First-principles data

OV (I4/mmm), sheared by +5.4% between the [110] and [001] axes; MACE-MPA-0 (machine-learned potential); strain energy E<sub>s</sub>: 5.543 meV per atom; shearing stress: 3.184 GPa
CGe<sub>2</sub>Si<sub>2</sub> (R3m), -1% isotropic strain within the (0001) plane; DFT (PBEsol) (remark: doubtful); strain energy E<sub>s</sub>: 2.290 meV per atom
rhombohedral AlBiO<sub>3</sub>, [0001] axis strained uniaxially by -2.4%; DFT (PBEsol); strain energy E<sub>s</sub>: 4.649 meV per atom; σ (uniaxial, tension positive): -5.410 GPa
Co<sub>2</sub>Fe<sub>3</sub>Ni (P4/mmm), +3% isotropic strain within the (001) plane; PET-OMat-S (machine-learned potential); strain energy E<sub>s</sub>: 9.579 meV per atom; mean biaxial stress (tension positive): 5.272 GPa
w-BN (P6<sub>3</sub>mc), [0001] axis strained uniaxially by +3%; PBE+D3(BJ); strain energy E<sub>s</sub>: 15.87 meV per atom; σ (uniaxial, tension positive): 27.77 GPa
hexagonal GaN, [0001] axis strained uniaxially by +2%; GFN1-xTB (tight binding); strain energy E<sub>s</sub>: 2.836 meV per atom; σ (uniaxial, tension positive): 3.498 GPa
Mo<sub>3</sub>Si<sub>8</sub>W (C2/m), +0.8% isotropic strain within the (001) plane; SevenNet-l3i5 (machine-learned potential); strain energy E<sub>s</sub>: 1.625 meV per atom; mean biaxial stress (tension positive): 2.353 GPa
Zn3SSeTe (P3m1), +1.5% biaxial strain in the (11-20) plane; SevenNet-l3i5 (machine-learned potential); strain energy E<sub>s</sub>: 2.866 meV per atom; mean biaxial stress (tension positive): 1.261 GPa
Cs<sub>2</sub>I<sub>6</sub>Sn double perovskite, +0.75% isotropic strain within the (001) plane; DFT (PBEsol); strain energy E<sub>s</sub>: 0.149 meV per atom; mean biaxial stress (tension positive): 0.086 GPa
O<sub>6</sub>PbSrTi<sub>2</sub> (P4mm), +3% axial strain along [110] at fixed cross-section; PET-OMat-S (machine-learned potential); strain energy E<sub>s</sub>: 9.447 meV per atom; σ (uniaxial, tension positive): 7.677 GPa
nitratine (NaNO3) (R-3c), +2.25% shear strain between [0001] and [11-20]; DFT-LDA; strain energy E<sub>s</sub>: 0.409 meV per atom; shearing stress: 0.460 GPa
AlN<sub>2</sub>Sc (P4/mmm), +2% axial strain along [100] at fixed cross-section; RPBE; strain energy E<sub>s</sub>: 5.262 meV per atom; σ (uniaxial, tension positive): 8.293 GPa
Al7P3As2Sb2 (R3m), -4.5% biaxial strain in the (0001) plane, other dimensions held; DFT (PBEsol); strain energy E<sub>s</sub>: 53.80 meV per atom; mean biaxial stress (tension positive): -8.616 GPa
MgSe<sub>2</sub>Zn (P3m1), +2.25% axial strain along [0001] at fixed cross-section; DFT (PBE); strain energy E<sub>s</sub>: 2.623 meV per atom; σ (uniaxial, tension positive): 1.874 GPa
As<sub>2</sub>GaIn<sub>3</sub>P<sub>2</sub> (Cm), (001) biaxial strain, ε<sub>∥</sub> = +4.5%, ε<sub>⊥</sub> = 0; PET-OMAD-S (machine-learned potential); strain energy E<sub>s</sub>: 41.15 meV per atom; mean biaxial stress (tension positive): 5.208 GPa
SeTeZn<sub>2</sub> (P2), -1.2% isotropic strain within the (100) plane; MACE-MPA-0 (machine-learned potential); strain energy E<sub>s</sub>: 2.247 meV per atom; mean biaxial stress (tension positive): -1.264 GPa
ZrTi3Si8 (Amm2), +0.75% uniaxial strain along [100]; DFT (PBEsol); strain energy E<sub>s</sub>: 0.702 meV per atom; σ (uniaxial, tension positive): 1.920 GPa
S<sub>2</sub>Zr, 2D sheet, in-plane ε<sub>xx</sub> = ε<sub>yy</sub> = -0.75%; r2SCAN meta-GGA; strain energy E<sub>s</sub>: 1.476 meV per atom; mean normal membrane stress (tension positive): -0.757 N/m
CoGe<sub>2</sub>Ni<sub>3</sub>Si<sub>2</sub> (Pm), +1% isotropic strain within the (001) plane; SevenNet-l3i5 (machine-learned potential); strain energy E<sub>s</sub>: 1.268 meV per atom; mean biaxial stress (tension positive): 1.582 GPa
C, 2D sheet, in-plane ε<sub>xx</sub> = ε<sub>yy</sub> = +3%; rVV10; strain energy E<sub>s</sub>: 55.96 meV per atom; mean normal membrane stress (tension positive): 10.59 N/m
CdHg2Te3 (Imm2), +2.4% biaxial strain in the (001) plane; Stillinger-Weber (force field); strain energy E<sub>s</sub>: 6.192 meV per atom; mean biaxial stress (tension positive): 1.196 GPa
Ga2AsSb (Pmm2), +2.4% biaxial strain in the (100) plane; MACE-MPA-0 (machine-learned potential); strain energy E<sub>s</sub>: 9.860 meV per atom; mean biaxial stress (tension positive): 2.399 GPa
Al<sub>3</sub>Co<sub>6</sub>TaTi<sub>2</sub> (Pmm2), +0.5% isotropic strain within the (001) plane; MACE-MPA-0 (machine-learned potential); strain energy E<sub>s</sub>: 0.482 meV per atom; mean biaxial stress (tension positive): 1.192 GPa
PdAu2In3 (Cmmm), -2% biaxial strain in the (100) plane; PET-OMAD-S (machine-learned potential) (remark: doubtful: it relaxed to a cell whose proportions differ from the given one's by over 8%); strain energy E<sub>s</sub>: 5.791 meV per atom; mean biaxial stress (tension positive): -2.365 GPa